Calculated properties

Ta(HBr)(NH2)* → Ta(NH2)* + HBr* on TaN(10-11) (ε phase, N-term.) by rev-vdW-DF2 -> TS Ta···Br distance (bond cleavage) 3.74 Å, magnitude of the TS imaginary frequency with the slab atoms held fixed 34 cm^-1, net Bader charge on the adsorbate in the activated complex 0.70 e, zero-point energy correction to the forward activation energy -0.01 eV